First-principles data

Ir(111): Ir(CH$_3$NC(CH$_3$)NCH$_2$)(CO)$_2$* -> Ir(CO)$_2$* + CH$_3$NC(CH$_3$)NCH$_2$*; optB88-vdW//rev-vdW-DF2 (remark: this method puts whole depositions too far uphill); reaction energy (each species adsorbed separately): -0.20 eV
the reaction RhCl(CO)* → RhCl* + CO* on Rh(111) precovered with 7.9 O per nm², 1.01 nm² cell; optB88-vdW//rev-vdW-DF2 (remark: this method puts whole depositions too far uphill; the layer rearranges into a higher form than its reference, and a lower one may exist; the search may have missed a lower arrangement of the layer); reaction energy (each species adsorbed separately): 0.23 eV
amorphous Si3N4 with 4.3 NH2 and 4.3 NH per nm², reaction N-H* + Hf(MeCp)2Me(OMe) → N-Hf(MeCp)2(OMe)* + CH4 (Hf(MeCp)2Me(OMe) = methoxo(methyl)bis(methylcyclopentadienyl)hafnium) at a full inhibitor layer of acetylacetone (enol) (bound by Hacac + NH2* → C5H7O2* + NH3; 3.4 per nm²), less one molecule per cell,, 1.16 nm² cell; rev-vdW-DF2//r²SCAN+rVV10 (remark: not checked against measurements; its edge-sharing tetrahedra may be unusually reactive; one patch of a glass that a learned potential made; the separated products may be too high; the slab has a lower form); reaction energy (from the separated reactants to the separated products): 0.02 eV
step in which surface-bound Al(N(CH$_3$)$_2$)2 and ScCl$_3$ react to leave Al(N(CH$_3$)$_2$)2Cl and ScCl$_2$ bound to the (111) face of Al$_3$Sc terminated by aluminum and scandium; optB88-vdW//rev-vdW-DF2 (remark: this method puts whole depositions too far uphill); reaction energy (each species adsorbed separately): 0.57 eV
bare W(110), reaction C6H6 → C6H5* + H* (by C-H scission), 1.13 nm² cell; optB88-vdW//r²SCAN+rVV10 (remark: not checked against measurements); reaction energy (from the separated reactants to the adsorbed products): -2.33 eV
reaction Ni(dmap)* + O* → Ni(CH3N(CH2)CH2CH(CH3)O)* + OH* on Ni(111), dmap: 1-dimethylamino-2-propoxide; optB88-vdW//rev-vdW-DF2 (remark: this method puts whole depositions too far uphill); reaction energy (each species adsorbed separately): 0.30 eV
Cu native-oxide surrogate, Cu$_2$O(100) with 5.6 bridging OH per square nanometer, reaction O-H* + HfCp2Cl2 → O-Hf(C5H5)2Cl* + HCl (HfCp2Cl2 = dichlorobis(cyclopentadienyl)hafnium), lateral cell area: 1.43 nm²; HSE06-D3(BJ)//r²SCAN+rVV10 (remark: not checked against measurements); reaction energy (from the separated reactants to the adsorbed products): -0.77 eV; reaction energy (from the separated reactants to the separated products): -0.50 eV; reaction energy (from the separated reactants to the separated products, with the surface annealed): -0.70 eV; desorption energy of the gaseous product: 0.27 eV
reaction HfI* → Hf* + I* on Si-terminated HfSi(210) (axes b < c < a); RPBE//rev-vdW-DF2 (remark: this method puts whole depositions too far uphill); reaction energy (each species adsorbed separately): 0.98 eV
(3 NH$_2$ + 1 NH$_3$) per 4 top Al atoms on AlN(0001), reaction N-H* + Mo(C6H6)2 → N-Mo(C6H6)(C6H6·H)*, lateral cell area: 1.00 nm²; r²SCAN+rVV10 (remark: not checked against measurements; a structure isn't fully relaxed; the polar slab has an unscreened field); reaction energy (from the separated reactants to the adsorbed products): 1.67 eV
reaction TiCp(NH)Cl* → TiCpCl* + NH* on N/Ti-terminated TiN(100); rev-vdW-DF2 (remark: this method puts whole depositions too far uphill); reaction energy (each species adsorbed separately): 1.87 eV
the reaction CH3NHCH2* → CH3NHCH* + H* on Mo(110); RPBE//rev-vdW-DF2 (remark: not checked against measurements); reaction energy (each species adsorbed separately): -0.33 eV
CHNC* → CH* + CN* on Ru(10$\bar{1}$1); rev-vdW-DF2 (remark: not checked against measurements); reaction energy (each species adsorbed separately): -1.52 eV
amorphous SiO2 with 4.1 OH per nm², reaction [C11H19O2]* + Mo(CO)6 → [C11H19O2]Mo(CO)5* + CO at a full inhibitor layer of 2,2,6,6-tetramethyl-3,5-heptanedione (enol) (bound by Hthd + OH* → C11H19O2* + H2O; 1.4 per nm²), less one molecule per cell,, 1.45 nm² cell; r²SCAN+rVV10 (remark: not checked against measurements; one patch of a glass that a learned potential made; other bonds change too; the slab has a lower form); reaction energy (from the separated reactants to the adsorbed products): 1.03 eV; reaction energy (from the separated reactants to the separated products): 1.27 eV
(0001)-oriented hexagonal La$_2$O$_3$ with a hydroxyl-terminated surface carrying 10.0 OH sites per nm², reaction SiMe3(NMe2) → SiMe3* + NMe2* (with further changes of bonds; SiMe3(NMe2) = (dimethylamino)trimethylsilane), lateral cell area: 1.20 nm²; optB88-vdW//r²SCAN+rVV10 (remark: not checked against measurements; other bonds change too; the slab has a lower form; the surface has many forms, and lower ones may exist); reaction energy (from the separated reactants to the adsorbed products): -1.72 eV
otherwise H-terminated 4H-SiC(0001) with bilayer steps, reaction SiCl2(g) → SiCl2* (addition to dangling bonds; the Si atom bridges the two sites) at an atom of a step's edge and the lower terrace's nearest (bare C and bare Si), 2.62 nm² slab cell; RPBE//r²SCAN+rVV10 (remark: not checked against measurements); reaction energy (from the separated reactants to the product): -2.81 eV
OH-terminated amorphous HfO$_2$ (6.7 OH nm⁻²), reaction O-H* + Hf(NEtMe)4 → O-Hf(NEtMe)3* + HNEtMe (Hf(NEtMe)4 = tetrakis(ethylmethylamido)hafnium) at a full inhibitor layer of bis(dimethylamino)dimethylsilane (bound by SiMe2(NMe2)2 + H* → SiC4H12N* + C2H7N; 1.7 per nm²), lateral cell area: 1.19 nm²; optB88-vdW//r²SCAN+rVV10 (remark: not checked against measurements; a surface atom is drawn up, over an unknown barrier; one patch of a glass that a learned potential made); reaction energy (from the separated reactants to the adsorbed products): -0.63 eV; reaction energy (from the separated reactants to the separated products): -0.12 eV
rearrangement of surface-bound C6 from its cyclic to its open-chain isomer on the Si-terminated (10$\bar{1}$2) facet of TaSi$_2$, chain-C6: a chain of bare carbon atoms, ring-C6: a ring of bare carbon atoms; rev-vdW-DF2 (remark: not checked against measurements; the surface itself rearranges); reaction energy (each species adsorbed separately): -1.02 eV
the reaction SiClF2* → SiClF* + F* on Si-terminated Mo5Si3(110); rev-vdW-DF2 (remark: not checked against measurements); reaction energy (each species adsorbed separately): 0.13 eV
anatase TiO$_2$(001) with 4.7 terminal OH groups per nm², hydroxylated, etch step *Ti + *OH + HF(g) + H2O(g) → *Ti-F + H2O(g) + H2O(g) (HF turning OH into H2O, with H2O as the proton's relay), lateral cell area of 1.28 nm²; HSE06-D3(BJ)//r²SCAN+rVV10 (remark: not checked against measurements; other bonds change too); reaction energy (from the separated reactants to the separated products): -0.38 eV; reaction energy (from the separated reactants to the adsorbed products, before desorption): -1.27 eV; desorption energy of both gaseous products: 0.89 eV
Al(CH$_3$)Cl* → AlCl* + CH$_3$* on Al-terminated Al$_3$Ta(110); rev-vdW-DF2 (remark: this method puts whole depositions too far uphill); reaction energy (each species adsorbed separately): 0.69 eV
reaction CHCHCHCHCHO* + O* → CHCHCCHCHO* + OH* on the Cu(111) surface; rev-vdW-DF2 (remark: not checked against measurements); reaction energy (each species adsorbed separately): -0.13 eV
CH$_3$OH* → CH$_2$OH* + H* on Co(0001); RPBE//rev-vdW-DF2 (remark: not checked against measurements); reaction energy (each species adsorbed separately): 0.41 eV
H-passivated Si(001)-2×1, reaction SiH3CH3(g) + H* → SiH2CH3* + H2(g) (exchange with a surface group; the two bonds swap partners) at a surface Ge atom next to Si, periodic cell with a 2.36 nm² cross section; HSE06-D3(BJ)//r²SCAN+rVV10 with a CCSD(T) cluster correction (remark: not checked against measurements; a state may be no true minimum); reaction energy (from the separated reactants to the adsorbed products, before desorption): -0.38 eV; desorption energy of the gaseous product: 0.03 eV
Al(N(CH$_3$)$_2$)2F* → Al(N(CH$_3$)$_2$)F* + N(CH$_3$)$_2$* on the Al/Ir-terminated IrAl(110) surface; r²SCAN+rVV10//rev-vdW-DF2 (remark: this method puts whole depositions too far uphill); reaction energy (each species adsorbed separately): 0.06 eV